First-principles data

At the HSE06 on r2SCAN geometries level, an O atom (bonded to 2 In and 2 Ga; 2.86 Å from the defect) (the higher in coupling of 2 such) at an O vacancy holding one H (charge -1; as H on metal; the missing O was bonded to 3 In and 1 Zn; nearest metals Zn at 1.5 Å, Zn at 1.7 Å, Zn at 1.8 Å, Zn at 2.4 Å and Zn at 3.2 Å) in amorphous InGaZnO₄ (a-InGaZnO₄) (remark: such values missed their lab check; a learned potential made the glass; metals trap two of the electrons, and in HSE06 such forms are almost never as stable as charge +1; includes a lasting rearrangement of the glass) shows an electric quadrupole coupling constant C_Q of the O-17 nucleus of 2.40 MHz. According to r²SCAN, an O atom (bonded to 3 In and 1 Ga at 1.84 to 2.23 Å) in amorphous In-Ga mixed oxide with a molar In-to-Ga ratio of 1:1 (defect-free, quenched sample 3) (remark: such values missed their lab check; a learned potential made the glass) has an electric quadrupole coupling constant C_Q of the O-17 nucleus of -2.52 MHz and an EFG tensor asymmetry of 0.74.